ordered AgInSe₀.₅S₁.₅ in C2, No. 5 by GW (G0W0 from PBE) -> theoretical minimum direct band gap 1.008 eV
cristobalite-type aluminium orthophosphate in I4̄, No. 82, -3% biaxial strain in the (001) plane by B1WC -> theoretical minimum direct band gap 7.638 eV, elastic strain energy 3.971 meV per atom, average of the two in-plane principal stresses (tension taken as positive) -1.023 GPa
In₄P₄SZn in R3m, No. 160 by DD-PBE0 -> theoretical minimum direct band gap 1.186 eV
AcBr₂I in Cmcm, No. 63 by SCAN -> theoretical minimum direct band gap 3.480 eV